Calculated properties

PBEsol gives an ultrathin sheet of iron(II) sulfide a lattice constant a of 3.543 Å, a ⟨d$_{NN}$⟩ of 2.146 Å, a thickness between the outermost atoms of 2.423 Å and an average nearest-neighbor distance around S (CN = 4) of 2.146 Å.

rev-vdW-DF2 predicts that substitutional P on the Se site in MoSeTe (P$\bar{6}$m2) (-2.4% equibiaxial strain parallel to (0001), P doping level 25%) has a lattice constant a of 3.334 Å, a unit-cell parameter c of 13.43 Å, an average distance from the dopant site to its 3 nearest neighbors of 2.409 Å and a relative change in volume per atom of -2.028 %.

PBEsol predicts that the (111) surface plane of RhAl$_3$ (Pm$\bar{3}$m) (film 8.9 angstroms in thickness) has a specific surface energy of 0.86 J/m2.

LDA gives an ultrathin sheet of Ga$_3$SeS$_2$ (C2/m) (layer count 2) a CBM depth below vacuum of 4.29 eV.

rev-vdW-DF2 gives an ultrathin sheet of orthorhombic germanium monosulfide (layer count 4) a ⟨d$_{NN}$⟩ of 2.448 Å, a thickness between the outermost atoms of 18.41 Å and an average layer spacing d$_{avg}$ of 5.264 Å.

PBE+D3(BJ) predicts that a neutral Al-on-In antisite (site 1 of 3) in InAlSe$_2$ (Cm) (cell size N$_{atoms}$ = 36) has a calculated largest energy gap near the Fermi level of 1.188 eV and a calculated energy gap between occupied and unoccupied states of 1.188 eV.

PET-OMAD-S (machine-learned potential) gives the (110) surface plane of MoSi2-type Au$_2$Al (film 11.7 angstroms in thickness) a specific surface energy of 0.78 J/m2.

r2SCAN+SOC gives the (11$\bar{2}$0) surface plane of TiHfCN (R3m) (film 4.7 angstroms in thickness) a calculated bandgap energy of 0.00 eV.

LDA predicts that the (111) surface plane of LaIn$_3$ (Pm$\bar{3}$m) (film 8.2 angstroms in thickness) has a WF of 3.78 eV.

r²SCAN predicts that a neutral Nb-on-Al antisite (next to 8 Al and 4 Ti) in Ti$_4$Nb$_3$Al$_9$ (P4/mmm) (cell size N$_{atoms}$ = 32) has a D(E) averaged from about 0.4 eV below to about 0.4 eV above E$_F$ of 0.566 states/eV per atom.

r²SCAN gives the (100) surface plane of Ga$_2$Ta$_3$ (P4/mbm) (film 13.7 angstroms in thickness) (remark: doubtful: it includes the strain energy of another functional's geometry) a specific surface energy of 2.88 J/m2.

PBEsol predicts that Na2S (Pnma) has a lattice constant a of 7.073 Å, a unit cell dimension b of 4.277 Å, a unit-cell parameter c of 8.335 Å, a mass per unit volume of 2.056 g/cm³, a ⟨d$_{NN}$⟩ of 2.770 Å and a shortest interatomic distance of 2.725 Å. In the lab, Na2S (fluorite, Fm-3m) shows a density of 1.86 g/cm³ (pycnometric).

PET-OMat-S (machine-learned potential) gives a neutral Mo vacancy in MoSiC$_2$ (P6$_3$mc) (supercell size: 32 atoms, reference: pure elements) an E$_{form}$ of 2.65 eV.

HSE06@PBE gives the (110) surface of LiZnN (F-43m) (10.4 Å film) a CBM depth below vacuum of 3.16 eV.

LDA gives a neutral Al-on-Co antisite in CoAl2O4 (Fd-3m) (28-atom cell) an avg. 1NN radial relaxation around the defect (+ outward, − inward) of -0.114 Å and a maximum change in position of a host atom of 0.118 Å.

PBE predicts that Sn$_2$Si$_3$Ge$_5$ (Imm2) (remark: doubtful) has a shear modulus (VRH average) of 41.99 GPa, a Hill-averaged Young's modulus of 102.0 GPa, a Poisson's ratio (Voigt–Reuss–Hill average) of 0.214 and an empirical-model Hv of 6.340 GPa.